crystal  space group  system  theory  remark  surface energy σ [J m-2]
Ta2C  P-31m  (10-10) surface  r²SCAN  -  3.43
CrB-type YGe  -  (101) surface  r²SCAN+rVV10  -  1.22
CsCl-type ScAl  -  (100) surface  r²SCAN+rVV10  -  1.76
BaCaCrF7  #14  (12-1) surface  r²SCAN+U  perhaps lowered by a distortion  0.46
Y3Mg5  Cmmm  (021) surface  r²SCAN  -  1.01
VW2Mo2  #12  (201) surface  r²SCAN  -  3.63
Ge7Si25  #1  (021) surface  r²SCAN  may be polar  1.56
defect chalcopyrite zinc aluminum telluride  -  (102) surface  r²SCAN  -  0.45
AgHgAsO4  #43  (001) surface  r²SCAN  -  0.43
LiZn2InTe4  #121  (110) surface  r²SCAN+rVV10  -  0.43
Bi2O2(SO3)  #1  (100) surface  r²SCAN  -  0.47
Sr2CaGe2N2  P21/m  (20-1) surface  r²SCAN  -  0.76
Fe13Rh3  #123  (001) surface  r²SCAN  -  2.57
O3-NaScO2  #166  (10-17) surface  r²SCAN  -  1.02
Cu2HgGeTe3S  #8  (11-2) surface  r²SCAN+rVV10  -  0.51
Cs4Sb2O5  #8  (010) surface  r²SCAN+rVV10  -  0.47
Cs4RuO5  C2  (110) surface  r²SCAN  may be polar  0.32
Si2Se  #63  (010) surface  r²SCAN  -  0.00
AgCuHgSnTe4  #82  (121) surface  r²SCAN  -  0.33
ZnTi4N3  #63  (190) surface  r²SCAN  -  1.65
KCuZrSe3  #63  (010) surface  r²SCAN  -  0.30
Co3Ni13  #38  (101) surface  r²SCAN+rVV10  -  2.60
Ag2BeGeSe4  #82  (110) surface  r²SCAN  -  0.55
gadolinium(III) hydroxide  #176  (21-30) surface  r²SCAN  -  0.44
Cr5S8  C2/m  (31-2) surface  r²SCAN  -  0.70
Y2O2Se  I4/mmm  (001) surface  r²SCAN+rVV10  may be polar  2.34
Zn5Al2S8  #119  (001) surface  r²SCAN+rVV10  -  0.83
La2Pd6H  Fm-3m  (110) surface  r²SCAN  -  1.23
Y6CN2  #12  (10-1) surface  r²SCAN+rVV10  -  1.24
Ag2HgGeS4  #33  (210) surface  r²SCAN  -  0.22
Ni2Ga  #194  (10-12) surface, no spin  r²SCAN  -  1.80
Co4Be3B  #123  (101) surface  PBEsol  -  3.12